{"formula": "the gas-phase ligand exchange SnH3Cl + SiH4 → SnH4 + SiH3Cl", "xc": "r2SCAN-D4//ωB97X-D3(BJ)", "remark": "not checked against measurements", "ΔHr(T = 298 K) [kJ/mol]": -2.4}
{"formula": "the gas-phase ligand exchange Rh(hfac)(CO)2 + SiH2I2 → RhI(CO)2 + SiH2IOC(CF3)(CHC(CF3)(O))", "case": "hfac: hexafluoroacetylacetonate", "xc": "PW6B95-D3(BJ)//ωB97X-D3(BJ)", "remark": "not checked against measurements", "ΔHr(T = 298 K) [kJ/mol]": 69.0}
{"formula": "gas-phase reaction Hf(MeCp)2(CH3)2 + SiF(OH)(OSiH3)2 → Hf(OSiF(OSiH3)2)(MeCp)2(CH3) + CH4", "case": "second reactant: a molecular model of a silanol beside a fluoride; surface modeled: silica", "xc": "r2SCAN-D4//ωB97X-D3(BJ)", "remark": "not checked against measurements", "ΔHr(T = 298 K) [kJ/mol]": -218.8}
{"formula": "gas-phase silylation reaction NbBr₅ + SiHCl₃ → Nb(SiCl₃)Br₄ + HBr", "xc": "PBE0-D3(BJ)//ωB97X-D3(BJ)", "remark": "not checked against measurements; an atom bridges the metal and another atom in the product", "ΔHr(T = 298 K) [kJ/mol]": 87.3}
{"formula": "the gas-phase insertion ScBr3 + SiHCl → Sc(SiHBrCl)Br2", "xc": "PW6B95-D3(BJ)//ωB97X-D3(BJ)", "remark": "the same calculation in ωB97M-V missed its lab check on transition metals' reaction enthalpies; a species has a lower isomer; the bond is only partly broken in the product", "ΔHr(T = 298 K) [kJ/mol]": -139.9}
{"formula": "the gas-phase oxidative addition Ru(C6H6) + HF → RuH(C6H6)F", "xc": "r2SCAN-D4//ωB97X-D3(BJ) (ωB97X-V for some structures)", "remark": "the same calculation in ωB97M-V missed its lab check on transition metals' reaction enthalpies", "ΔHr(T = 298 K) [kJ/mol]": -193.8}
{"formula": "gas-phase ligand exchange between WH(O)F₃ and AlH₃ to form WH₂(O)F₂ and AlH₂F", "xc": "PW6B95-D3(BJ)//ωB97X-D3(BJ)", "remark": "not checked against measurements", "ΔHr(T = 298 K) [kJ/mol]": -71.0}
{"formula": "vapor-phase GeH₂ insertion into a bond of SnCl₂ producing Sn(GeH₂Cl)Cl", "xc": "r2SCAN-D4//ωB97X-D3(BJ)", "remark": "the bond is only partly broken in the product", "ΔHr(T = 298 K) [kJ/mol]": -157.0}
{"formula": "BH(CH₃)₂ + H₂ → BH₂CH₃ + CH₄ (gas-phase protonolysis)", "xc": "r2SCAN-D4//ωB97X-D3(BJ)", "ΔHr(T = 298 K) [kJ/mol]": 1.7}
{"formula": "InHCl₂ + H₂ → InH₂Cl + HCl (gas-phase protonolysis)", "xc": "PBE0-D3(BJ)//ωB97X-D3(BJ)", "ΔHr(T = 298 K) [kJ/mol]": 93.5}
{"formula": "the gas-phase protolysis SiCl(CH3)3 + CH3SH → SiCl(CH3)2(SCH3) + CH4", "xc": "PW6B95-D3(BJ)//ωB97X-D3(BJ)", "ΔHr(T = 298 K) [kJ/mol]": -64.2}
{"formula": "BCl₂F + HF → BClF₂ + HCl (gas-phase protonolysis)", "xc": "PW6B95-D3(BJ)//ωB97X-D3(BJ)", "ΔHr(T = 298 K) [kJ/mol]": -65.6}
{"formula": "gas-phase silylation MoCp2Cl2 + SiH4 → Mo(SiH3)Cp2Cl + HCl", "xc": "PW6B95-D3(BJ)//ωB97X-D3(BJ)", "remark": "not checked against measurements", "ΔHr(T = 298 K) [kJ/mol]": 11.4}
{"formula": "gas-phase protolysis MoHCp(CO)3 + HCl → MoHCl(CO)3 + CpH", "xc": "PBE0-D3(BJ)//ωB97X-D3(BJ)", "remark": "the same calculation in ωB97M-V missed its lab check on transition metals' reaction enthalpies", "ΔHr(T = 298 K) [kJ/mol]": 129.8}
{"formula": "Ta(NH₂)₃I₂ + NH₃ → Ta(NH₂)₄I + HI (gas-phase protonolysis)", "xc": "r2SCAN-D4//ωB97X-D3(BJ)", "remark": "the same calculation in ωB97M-V missed its lab check on transition metals' reaction enthalpies", "ΔHr(T = 298 K) [kJ/mol]": 50.0}
{"formula": "gas-phase reaction of NiCl₂ with CH₃C(O)OH giving Ni(CH₃C(O)O)Cl and HCl", "xc": "r2SCAN-D4//ωB97X-D3(BJ)", "remark": "the same calculation in ωB97M-V missed its lab check on transition metals' reaction enthalpies", "ΔHr(T = 298 K) [kJ/mol]": -2.5}